DFT results

intermetallic TiVCo4Sn2 in P4/nmm, #129, m/n superlattice, m = 2, n = 2 by PET-OMat-S (machine-learned potential) -> bulk elastic modulus 164 GPa
GaS (gallium sulfide), sheet, 180°-twisted bilayer, S-on-S stacking by HSE06@PBE -> ionization potential (IP) 6.57 eV
NbMoSSe3 in Pmm2 by GFN1-xTB (tight binding) -> volume per atom 18.3 A^3/atom
Cr2N6NbTi2V in P3m1, #156, m/n superlattice, m = 1, n = 1 by PBEsol -> net spin moment 0.35 μ_B/atom
ordered GaSe0.5S0.5, sheet, two monolayers in the same orientation, sulfur above selenium by PBE+D3(BJ) (remark: doubtful) -> conduction band minimum below the vacuum level 3.69 eV
InTe, sheet, two layers, parallel, Te over a hollow by HSE06 -> calculated smallest direct gap 1.637 eV
intermetallic Co2NiIrAl4 in P4/mmm, #123, m/n superlattice, m = 2, n = 2 by PET-OMat-S (machine-learned potential) -> volume per atom 12.3 A^3/atom
CN3Zr4 in C2/m, #12 by PET-OMat-S (machine-learned potential) -> E_f -1.63 eV atom⁻¹
ordered Cd0.5Hg0.5S0.5Te0.5 in R3m, #160 by PBE -> E_f -0.32 eV atom⁻¹
intermetallic TiCuNiAl in P4mm, #99 by WC -> volume per atom 12.9 A^3/atom
Ni2MnFe in P-6m2, 2 + 2 superlattice by WC -> net spin moment 0.71 μ_B/atom
LiCdB2 (lithium cadmium boride) in P-6m2, #187, m/n superlattice, m = 1, n = 1 by PBEsol -> average DOS within approximately ±0.4 eV of the Fermi level 0.245 states/eV per atom